[DFT-r2SCAN] AuMo2CO2 (space group P-6m2): ΔHf = -1.00 eV atom⁻¹